Simulation summary

[r2SCAN] wurtzite GaN with Yb on 4.17% of the cation sites, stress-free, one quasi-random Ga46Yb2N48 cell (remark: the same calculation in r2SCAN+rVV10 missed its lab check): high-frequency dielectric constant perpendicular to the c axis = 5.45, high-frequency dielectric constant parallel to the c axis = 5.60
[r2SCAN+rVV10] wurtzite-structure Ga₀.₇₅Sc₀.₂₅N with 50% of its cation sites occupied by Al, cell and ions relaxed to zero stress, single Al₂₄Sc₁₂Ga₁₂N₄₈ SQS cell (remark: this method missed its lab check): high-frequency dielectric constant perpendicular to the c axis = 5.07, high-frequency dielectric constant parallel to the c axis = 5.26
[r2SCAN] wurtzite GaN with La on 33.3% of the cation sites, (0001) film at +2% biaxial strain, one quasi-random Ga32La16N48 cell (remark: the same calculation in r2SCAN+rVV10 missed its lab check): high-frequency dielectric constant perpendicular to the c axis = 6.89, high-frequency dielectric constant parallel to the c axis = 6.76
[r2SCAN] w-AlN with 4.17% of the anion sites occupied by C and 4.17% by O, Al₄₈C₂N₄₄O₂ cell at its equilibrium lattice parameters (remark: the same calculation in r2SCAN+rVV10 missed its lab check): high-frequency dielectric constant perpendicular to the c axis = 4.23, high-frequency dielectric constant parallel to the c axis = 4.43
[HSE06] wurtzite-type AlN with zinc substituted on 16.7% and vanadium on 8.33% of the cation sites, cell and ions relaxed to zero stress, single Al₃₆Zn₈V₄N₄₈ SQS cell (remark: the same calculation in r2SCAN+rVV10 missed its lab check): high-frequency dielectric constant perpendicular to the c axis = 4.84, high-frequency dielectric constant parallel to the c axis = 5.10
[LDA] wurtzite-type AlN with calcium substituted on 16.7% and titanium on 16.7% of the cation sites, (0001)-oriented film at +3% biaxial strain, single Al₃₂Ca₈Ti₈N₄₈ special quasirandom structure (remark: the same calculation in r2SCAN+rVV10 missed its lab check): high-frequency dielectric constant perpendicular to the c axis = 5.71, high-frequency dielectric constant parallel to the c axis = 6.01
[r2SCAN] wurtzite-type Al₀.₇₅Sc₀.₂₅N with magnesium substituted on 4.17% and zirconium on 4.17% of the cation sites, cell and ions relaxed to zero stress, single Al₃₂Sc₁₂Zr₂Mg₂N₄₈ SQS cell (remark: the same calculation in r2SCAN+rVV10 missed its lab check): high-frequency dielectric constant perpendicular to the c axis = 4.94, high-frequency dielectric constant parallel to the c axis = 5.17
[LDA] wurtzite-type AlN with calcium substituted on 8.33% and hafnium on 8.33% of the cation sites, cell and ions relaxed to zero stress, single Al₄₀Ca₄Hf₄N₄₈ SQS cell (remark: the same calculation in r2SCAN+rVV10 missed its lab check): high-frequency dielectric constant perpendicular to the c axis = 4.94, high-frequency dielectric constant parallel to the c axis = 5.21
[r2SCAN] wurtzite ZnO with Mg on 66.7% of the cation sites, (0001) film at +2% biaxial strain, one quasi-random Mg32Zn16O48 cell (remark: the same calculation in r2SCAN+rVV10 missed its lab check): high-frequency dielectric constant perpendicular to the c axis = 3.18, high-frequency dielectric constant parallel to the c axis = 3.26
[PBEsol] wurtzite-type GaN with magnesium substituted on 25% and silicon on 25% of the cation sites, cell and ions relaxed to zero stress, single Ga₂₄Mg₁₂Si₁₂N₄₈ SQS cell (remark: the same calculation in r2SCAN+rVV10 missed its lab check): high-frequency dielectric constant perpendicular to the c axis = 5.26, high-frequency dielectric constant parallel to the c axis = 5.44
[PBEsol] wurtzite-type Al₀.₆₇Sc₀.₃₃N with zinc substituted on 4.17% and silicon on 4.17% of the cation sites, cell and ions relaxed to zero stress, single Al₂₈Sc₁₆Si₂Zn₂N₄₈ SQS cell (remark: the same calculation in r2SCAN+rVV10 missed its lab check): high-frequency dielectric constant perpendicular to the c axis = 5.49, high-frequency dielectric constant parallel to the c axis = 5.81
[PBEsol] wurtzite-structure GaN with 8.33% of its cation sites occupied by La, (0001)-oriented film at +2% biaxial strain, single Ga₄₄La₄N₄₈ special quasirandom structure (remark: the same calculation in r2SCAN+rVV10 missed its lab check): high-frequency dielectric constant perpendicular to the c axis = 6.55, high-frequency dielectric constant parallel to the c axis = 6.56
[r2SCAN+rVV10] wurtzite-structure GaN with 8.33% of its cation sites occupied by Sc, (0001)-oriented film at +2% biaxial strain, single Ga₄₄Sc₄N₄₈ special quasirandom structure (remark: this method missed its lab check): high-frequency dielectric constant perpendicular to the c axis = 5.65, high-frequency dielectric constant parallel to the c axis = 5.69
[LDA] wurtzite-type AlN with magnesium substituted on 16.7% and tantalum on 8.33% of the cation sites, (0001)-oriented film at +3% biaxial strain, single Al₃₆Mg₈Ta₄N₄₈ special quasirandom structure (remark: the same calculation in r2SCAN+rVV10 missed its lab check): high-frequency dielectric constant perpendicular to the c axis = 4.98, high-frequency dielectric constant parallel to the c axis = 5.32
[r2SCAN+rVV10] wurtzite-structure Al₀.₇₅Sc₀.₂₅N with 16.7% of its cation sites occupied by Y, (0001)-oriented film at -1% biaxial strain, single Al₂₈Sc₁₂Y₈N₄₈ special quasirandom structure (remark: this method missed its lab check): high-frequency dielectric constant perpendicular to the c axis = 5.23, high-frequency dielectric constant parallel to the c axis = 5.40
[HSE06] wurtzite-type AlN with zinc substituted on 25% and germanium on 25% of the cation sites, cell and ions relaxed to zero stress, single Al₂₄Zn₁₂Ge₁₂N₄₈ SQS cell (remark: the same calculation in r2SCAN+rVV10 missed its lab check): high-frequency dielectric constant perpendicular to the c axis = 4.72, high-frequency dielectric constant parallel to the c axis = 4.88
[LDA] wurtzite-type GaN with magnesium substituted on 16.7% and niobium on 8.33% of the cation sites, cell and ions relaxed to zero stress, single Ga₃₆Mg₈Nb₄N₄₈ SQS cell (remark: the same calculation in r2SCAN+rVV10 missed its lab check): high-frequency dielectric constant perpendicular to the c axis = 6.02, high-frequency dielectric constant parallel to the c axis = 6.21
[r2SCAN] wurtzite-type AlN with zinc substituted on 4.17% and hafnium on 4.17% of the cation sites, cell and ions relaxed to zero stress, single Al₄₄Zn₂Hf₂N₄₈ SQS cell (remark: the same calculation in r2SCAN+rVV10 missed its lab check): high-frequency dielectric constant perpendicular to the c axis = 4.37, high-frequency dielectric constant parallel to the c axis = 4.59
[PBEsol] wurtzite-type AlN with zinc substituted on 4.17% and germanium on 4.17% of the cation sites, cell and ions relaxed to zero stress, single Al₄₄Zn₂Ge₂N₄₈ SQS cell (remark: the same calculation in r2SCAN+rVV10 missed its lab check): high-frequency dielectric constant perpendicular to the c axis = 4.66, high-frequency dielectric constant parallel to the c axis = 4.90
[LDA] wurtzite-structure GaN with 58.3% of its cation sites occupied by Sc, cell and ions relaxed to zero stress, single Sc₂₈Ga₂₀N₄₈ SQS cell (remark: the same calculation in r2SCAN+rVV10 missed its lab check): high-frequency dielectric constant perpendicular to the c axis = 6.66, high-frequency dielectric constant parallel to the c axis = 7.15
[LDA] wurtzite ZnO doped with In (4.17% of cation sites), charge-compensated by cation vacancies (2.08% of cation sites), cell and ions relaxed to zero stress, single Zn₄₅In₂O₄₈ SQS cell (remark: the same calculation in r2SCAN+rVV10 missed its lab check; the gap is narrow, which makes responses unsure): high-frequency dielectric constant perpendicular to the c axis = 5.23, high-frequency dielectric constant parallel to the c axis = 5.24
[r2SCAN+rVV10] layer-ordered wurtzite AlN with Y on 8.33% of cation sites, all in every second (0001) cation layer, Al₄₄Y₄N₄₈ cell at its equilibrium lattice parameters (remark: this method missed its lab check): high-frequency dielectric constant perpendicular to the c axis = 4.48, high-frequency dielectric constant parallel to the c axis = 4.59
[r2SCAN] wurtzite-type AlN with calcium substituted on 8.33% and titanium on 8.33% of the cation sites, (0001)-oriented film at -1% biaxial strain, single Al₄₀Ca₄Ti₄N₄₈ special quasirandom structure (remark: the same calculation in r2SCAN+rVV10 missed its lab check): high-frequency dielectric constant perpendicular to the c axis = 4.68, high-frequency dielectric constant parallel to the c axis = 4.97
[LDA] wurtzite-type AlN with calcium substituted on 8.33% and silicon on 8.33% of the cation sites, (0001)-oriented film at -3% biaxial strain, single Al₄₀Ca₄Si₄N₄₈ special quasirandom structure (remark: the same calculation in r2SCAN+rVV10 missed its lab check): high-frequency dielectric constant perpendicular to the c axis = 4.61, high-frequency dielectric constant parallel to the c axis = 4.88
[r2SCAN+rVV10] wurtzite GaN with Zn on 12.5% of the cation sites and Zr on 12.5% of the cation sites, stress-free, one quasi-random Ga36Zn6Zr6N48 cell (remark: this method missed its lab check): high-frequency dielectric constant perpendicular to the c axis = 5.93, high-frequency dielectric constant parallel to the c axis = 6.16
[HSE06] wurtzite-type AlN with indium substituted on 12.5% and lanthanum on 12.5% of the cation sites, cell and ions relaxed to zero stress, single Al₃₆In₆La₆N₄₈ SQS cell (remark: the same calculation in r2SCAN+rVV10 missed its lab check): high-frequency dielectric constant perpendicular to the c axis = 4.98, high-frequency dielectric constant parallel to the c axis = 5.12
[r2SCAN] Zn/O co-substituted wurtzite AlN (4.17% of cation sites Zn, 4.17% of anion sites O), cell and ions relaxed to zero stress, single Al₄₆Zn₂N₄₆O₂ SQS cell (remark: the same calculation in r2SCAN+rVV10 missed its lab check): high-frequency dielectric constant perpendicular to the c axis = 4.18, high-frequency dielectric constant parallel to the c axis = 4.37
[LDA] hexagonal wurtzite AlN containing scandium on 33.3% of cation sites, arranged as whole columns along [0001], Al₃₂Sc₁₆N₄₈ cell at its equilibrium lattice parameters (remark: the same calculation in r2SCAN+rVV10 missed its lab check): high-frequency dielectric constant perpendicular to the c axis = 5.38, high-frequency dielectric constant parallel to the c axis = 5.61
[HSE06] hexagonal wurtzite AlN containing scandium on 41.7% of cation sites, arranged as whole columns along [0001], Al₂₈Sc₂₀N₄₈ cell at its equilibrium lattice parameters (remark: the same calculation in r2SCAN+rVV10 missed its lab check): high-frequency dielectric constant perpendicular to the c axis = 4.89, high-frequency dielectric constant parallel to the c axis = 5.10
[PBEsol] wurtzite-type GaN with magnesium substituted on 16.7% and germanium on 16.7% of the cation sites, cell and ions relaxed to zero stress, single Ga₃₂Mg₈Ge₈N₄₈ SQS cell (remark: the same calculation in r2SCAN+rVV10 missed its lab check): high-frequency dielectric constant perpendicular to the c axis = 5.81, high-frequency dielectric constant parallel to the c axis = 6.02
[r2SCAN+rVV10] wurtzite-type GaN with zinc substituted on 16.7% and zirconium on 16.7% of the cation sites, (0001)-oriented film at +2% biaxial strain, single Ga₃₂Zn₈Zr₈N₄₈ special quasirandom structure (remark: this method missed its lab check): high-frequency dielectric constant perpendicular to the c axis = 6.21, high-frequency dielectric constant parallel to the c axis = 6.30
[PBEsol] wurtzite-structure GaN with 25% of its cation sites occupied by Sc, (0001)-oriented film at -1% biaxial strain, single Ga₃₆Sc₁₂N₄₈ special quasirandom structure (remark: the same calculation in r2SCAN+rVV10 missed its lab check): high-frequency dielectric constant perpendicular to the c axis = 6.10, high-frequency dielectric constant parallel to the c axis = 6.33